DFT results

Calculations on an O atom (bonded to 3 In; 3.56 Å from the defect) at interstitial H (charge -1; as H on metal; nearest metals Zn at 1.7 Å, In at 2.0 Å, Zn at 2.5 Å, In at 3.1 Å and In at 3.3 Å) in a-In-Zn-O (cation ratio In:Zn = 2:1) with r²SCAN (remark: such values missed their lab check; a learned potential made the glass; usually not the lowest form at this charge; includes a lasting rearrangement of the glass) yield a C_Q(¹⁷O) of 4.73 MHz and a quadrupolar asymmetry parameter ηQ of 0.64. With optB88-vdW//rev-vdW-DF2, we obtain for decomposition of adsorbed CHCHO to adsorbed HCO and adsorbed CH on the Rh(100) surface (remark: the same calculation in rev-vdW-DF2 missed its lab check) a barrier height from the adsorbed reactant to the transition state of 1.24 eV. With r2SCAN+rVV10, we obtain for a surface As atom (bonded to H and 3 In; 0.4 Å below the adsorbate-free surface's top heavy atom) beside the adsorbed product of the step MeOH → OMe* + H* (MeOH dissociates at a bond to H) on InAs(110) (clean surface) (coverage 0.64 per nm²) (remark: the product may have lower forms) an As-H bond distance of 1.51 Å, a minimum bond distance r_min(As–In) of 2.63 Å and a d_max(As–In) of 2.75 Å. With ωB97M-V/C-PCM//B3LYP-D4, we obtain for the aqueous cleavage of the Si-O bond of Si(OH)3-OSi(OH)2F (a cluster model of SiO2) by acid hydrolysis with H3O⁺ (3 further explicit waters, etchant at 1 mol/L, associative path) (remark: this method missed its lab check; probably too high, as the hydronium must stay beside the bond) a complexation free energy at 25 °C (reactant complex minus separated reactants) of 38.3 kJ/mol, an activation free energy ΔG‡ from the isolated reactants to TS1 at 25 °C (H transfer with formation of the Si-O bond) of 61.2 kJ/mol, a free energy of intermediate 1 (adduct) at 25 °C with respect to the separated reactants of 59.4 kJ/mol, a Gibbs free energy of TS2 (2 H transfers) relative to the separated reactants at 25 °C of 86.3 kJ/mol, a relative free energy at 25 °C of the adduct formed as the second intermediate, with the sum of the isolated reactants set to zero of 83.8 kJ/mol and a Gibbs free energy change from the separated reactants to the product complex at 25 °C of 55.2 kJ/mol. With LAK on r2SCAN geometries, we obtain for a Ga atom (bonded to 4 O; 3.38 Å from the defect) at an O vacancy (charge +2; the missing O was bonded to 1 In and 2 Ga; nearest metals Ga at 2.4 Å, Ga at 2.6 Å, In at 2.6 Å, In at 3.0 Å and Ga at 3.1 Å) in a-In-Ga-O (cation ratio In:Ga = 1:5) (remark: such values missed their lab check; a learned potential made the glass; includes a lasting rearrangement of the glass) a gallium-71 quadrupolar coupling C_Q of -13.9 MHz. Calculations on a rhodium atom occupying an indium lattice site (RhIn) in bixbyite indium oxide (Ia-3) (charge +2, spin 1, on the In site with 6 O at a mean 2.18 Å, about Ci symmetry, nucleus: O with 1 Rh at 2.02 Å and 3 In at 2.22 to 2.28 Å, 2.02 Å from the atom with the most spin, mean of 2 alike) with r2SCAN on HSE06 geometries yield a ¹⁷O quadrupole coupling constant of -5.09 MHz and a site spin magnetisation (Voronoi-cell integration) of 0.015 electrons. Calculations on Ni(CH3N(CH3)CH2CHN(CH3)CH3)* → Ni* + CH3N(CH3)CH2CHN(CH3)CH3* on Ni(111) with RPBE//rev-vdW-DF2 yield a barrier height from the adsorbed reactant to the transition state of 1.48 eV. With rev-vdW-DF2//r2SCAN+rVV10, we obtain for the reaction O-H* + TiCp(NMe2)3 → O-Ti(C5H5)(NMe2)2* + HNMe2 (first ligand exchange) on hydroxylated α-Al2O3(0001), with 15.3 bridging OH per nm² (1.37 nm² cell) (remark: not checked against measurements; other bonds change too) a reaction energy after byproduct desorption, relative to the separated reactants of -0.04 eV.